Computed values

Crystal  Symmetry  Theory  Phonon energy below which half of the resistivity at 77 K lies [meV]
Ni2Si  P-62m  r2SCAN meta-GGA  17